Computed values

Within B3LYP-D4/C-PCM, the first intermediate of Si–O bond scission in Si(OSiH$_{3}$)F$_{2}$-OSiH$_{3}$ (SiO$_{2}$ cluster model) by H$_{3}$PO$_{4}$ in water (4 further explicit waters, etchant at 1 mol/L, associative path; at this point: adduct) is found to have a r(Si–O_leaving) of 1.665 Å.

Within B3LYP-D4/C-PCM, the second intermediate in the aqueous cleavage of the Si-O bond of SiF-O at a corner of the prism Si6O9, on the edge between its two triangles, whose other corners bear H (a cluster model of SiO2) by HF (3 further explicit waters, etchant at 1 mol/L, associative path; at this point: adduct) is found to have a r(Si–O_leaving) of 1.710 Å.

Within B3LYP-D4/C-PCM, the third transition state in the aqueous cleavage of the Si-O bond of Si(OH)F2-OSiH3 (a cluster model of SiO2) by acid hydrolysis with H3O⁺ (6 further explicit waters, etchant at 1 mol/L, associative path; at this point: H transfer) is found to have a r(Si–O_leaving) of 1.852 Å and a magnitude of the unstable-mode frequency of 517 1/cm.

the reactant complex of the gas-phase ligand exchange Ni(acac)2 + SiH2I2 → Ni(acac)I + SiH2IOC(CH3)(CHC(CH3)(O)) (triplet; acac: acetylacetonate) was studied in ωB97X-V, where its Si-O bond distance (bond that forms during the reaction) equals 2.92 Å and its Mayer bond order (MBO) of the Si–O bond created during the reaction equals 0.05.

the first intermediate of Si-O bond rupture by H2O in Si(OSiH$_{3}$)F$_{2}$-OSiH$_{3}$ (cluster representation of SiO$_{2}$) in aqueous solution (2 further explicit waters, in pure water, associative path; at this point: adduct) was studied in B3LYP-D4/C-PCM, where its r(Si–O_leaving) equals 1.646 Å.

the second transition state in the aqueous cleavage of the Si-O bond of Si(CF3)(OH)2-OSiH3 (a cluster model of a low-k film or a silane's monolayer) by water (helped by H3PO4) (3 further explicit waters, etchant at 1 mol/L, associative path; at this point: 2 H transfers) was studied in B3LYP-D4/C-PCM, where its r(Si–O_leaving) equals 1.652 Å and its magnitude of the unstable-mode frequency equals 442 1/cm.

the second transition state in the aqueous cleavage of the Si-O bond of Si(OH)3-OSi(OH)2F (a cluster model of SiO2) by water (3 further explicit waters, in pure water, associative path; at this point: H transfer) was studied in B3LYP-D4/C-PCM, where its r(Si–O_leaving) equals 1.735 Å and its magnitude of the unstable-mode frequency equals 424 1/cm.

the first intermediate in the aqueous cleavage of the Si-O bond of SiF3-OAl(OH)2(H2O) (a cluster model of a silicate of Al) by HF (3 further explicit waters, etchant at 1 mol/L, associative path; at this point: adduct) was studied in B3LYP-D4/C-PCM, where its r(Si–O_leaving) equals 1.595 Å.

Within B3LYP-D4/C-PCM, the second intermediate in the aqueous cleavage of the Si-O bond of Si(OH)3-OC2H5 (a cluster model of deposited SiO2) by water (helped by H3PO4) (3 further explicit waters, etchant at 1 mol/L, associative path; at this point: adduct) is found to have a r(Si–O_leaving) of 2.053 Å.

Within ωB97X-D3(BJ), the transition state of the gas-phase reaction Si(OCH3)3(CH2CH2CH3) + cyclo[NHSiH2NHSiH2] → Si(OCH3)2(CH2CH2CH3)(NHSiH2NHSiH2OCH3) (singlet path, step 2 of 2; second reactant: a molecular model of a silazane ring of two Si; surface modeled: silicon nitride) is found to have a Si-O bond distance (bond that forms during the reaction) of 1.75 Å and a Mayer bond order (MBO) of the Si–O bond created during the reaction of 0.77.

Within B3LYP-D4/C-PCM, the third transition state in the aqueous cleavage of the Si-O bond of Si(CH3)2-O in the ring Si(CH3)2O(SiH2O) (a cluster model of a low-k organosilicate) by H3PO4 (3 further explicit waters, etchant at 1 mol/L, associative path; at this point: Si-O breaks) is found to have a r(Si–O_leaving) of 2.050 Å and a magnitude of the unstable-mode frequency of 160 1/cm.

the third transition state in the aqueous cleavage of the Si-O bond of Si(CH3)(OH)2-OSi(OH)3 (a cluster model of a low-k organosilicate) by HF with HCl (3 further explicit waters, etchant at 1 mol/L, its parts already together, associative path; at this point: Si-O breaks and H transfer) was studied in B3LYP-D4/C-PCM, where its r(Si–O_leaving) equals 2.007 Å and its magnitude of the unstable-mode frequency equals 459 1/cm.

the third TS of the aqueous Si(OH)$_{2}$F-OSi(OH)$_{3}$ + H$_{3}$PO$_{4}$ reaction (Si-O bond-breaking pathway, cluster model of SiO$_{2}$) (6 further explicit waters, etchant at 1 mol/L, associative path; at this point: Si-O breaks) was studied in B3LYP-D4/C-PCM, where its r(Si–O_leaving) equals 2.235 Å and its magnitude of the unstable-mode frequency equals 94 1/cm.

Within B3LYP-D4/C-PCM, the first intermediate in the aqueous cleavage of the Si-O bond of Si(OH)3-OHf(OH)3 (a cluster model of a silicate of Hf) by H3PO4 (3 further explicit waters, etchant at 1 mol/L, associative path; at this point: adduct) is found to have a r(Si–O_leaving) of 1.613 Å.

the fourth transition state in the aqueous cleavage of the Si-O bond of SiF3-OSi(OH)3 (a cluster model of SiO2) by water (helped by acetic acid) (3 further explicit waters, etchant at 1 mol/L, associative path; at this point: Si-O breaks) was studied in B3LYP-D4/C-PCM, where its r(Si–O_leaving) equals 2.888 Å and its magnitude of the unstable-mode frequency equals 46 1/cm.

Within B3LYP-D4/C-PCM, the first transition state in the aqueous cleavage of the Si-O bond of Si(CF3)(OH)2-OSiH3 (a cluster model of a low-k film or a silane's monolayer) by HF2⁻ (3 further explicit waters, etchant at 1 mol/L, associative path; at this point: Si-F forms) is found to have a r(Si–O_leaving) of 1.637 Å, a magnitude of the unstable-mode frequency of 132 1/cm, a bond-forming Si–F distance of 2.220 Å and an angle between the forming bond and the leaving-group bond of 82 °.

the second transition state in the aqueous cleavage of the Si-O bond of Si-OH at a corner of the cage Si4O6, whose other corners bear H (a cluster model of SiO2) by OH⁻ (3 further explicit waters, etchant at 1 mol/L, associative path; at this point: Si-O forms and 2 H transfers) was studied in B3LYP-D4/C-PCM, where its r(Si–O_leaving) equals 1.838 Å, its magnitude of the unstable-mode frequency equals 1147 1/cm, its bond-forming Si–O distance equals 1.897 Å and its angle between the forming bond and the leaving-group bond equals 89 °.

Within B3LYP-D4/C-PCM, the first intermediate in the aqueous cleavage of the Si-O bond of SiF3-OAl(OH)2(H2O) (a cluster model of a silicate of Al) by water (helped by H3PO4) (3 further explicit waters, etchant at 1 mol/L, associative path; at this point: adduct) is found to have a r(Si–O_leaving) of 1.608 Å.

Within B3LYP-D4/C-PCM, the third transition state in the aqueous cleavage of the Si-O bond of Si(OH)3-OSO2OH (a cluster model of SiO2 in sulfuric acid) by H3PO4 with H3O⁺ (3 further explicit waters, etchant at 1 mol/L, its parts already together, associative path; at this point: Si-O breaks) is found to have a r(Si–O_leaving) of 2.201 Å and a magnitude of the unstable-mode frequency of 81 1/cm.

the fourth transition state (TS4) of F⁻ attack on the Si-O bond of the SiO$_{2}$ model cluster SiF$_{3}$-OSiH$_{3}$ in water (1 further explicit water, etchant at 1 mol/L, associative path; at this point: Si-O breaks) was studied in B3LYP-D4/C-PCM, where its r(Si–O_leaving) equals 2.508 Å and its magnitude of the unstable-mode frequency equals 44 1/cm.

Within B3LYP-D4/C-PCM, the second transition state in the aqueous cleavage of the Si-O bond of Si(OH)-O at a corner of the cage Si4O6, whose other corners bear H (a cluster model of SiO2) by H3PO4 (3 further explicit waters, etchant at 1 mol/L, associative path; at this point: Si-O breaks and H transfer) is found to have a r(Si–O_leaving) of 2.166 Å and a magnitude of the unstable-mode frequency of 213 1/cm.

Within B3LYP-D4/C-PCM, the second transition state in the aqueous cleavage of the Si-O bond of SiF3-OGa(OH)2(H2O) (a cluster model of a silicate of Ga) by HF2⁻ (3 further explicit waters, etchant at 1 mol/L, associative path; at this point: 2 H transfers) is found to have a r(Si–O_leaving) of 1.674 Å and a magnitude of the unstable-mode frequency of 332 1/cm.

the third transition state in the aqueous cleavage of the Si-O bond of Si(OSiH3)2(OH)-OH (a cluster model of SiO2) by HF with H3PO4 (3 further explicit waters, etchant at 1 mol/L, its parts already together, associative path; at this point: Si-O breaks) was studied in B3LYP-D4/C-PCM, where its r(Si–O_leaving) equals 2.288 Å and its magnitude of the unstable-mode frequency equals 121 1/cm.

the third intermediate in the aqueous cleavage of the Si-O bond of Si(NH2)(OH)2-OSiH3 (a cluster model of silicon oxynitride) by H3PO4 with H3O⁺ (3 further explicit waters, etchant at 1 mol/L, its parts already together, associative path; at this point: adduct) was studied in B3LYP-D4/C-PCM, where its r(Si–O_leaving) equals 1.692 Å.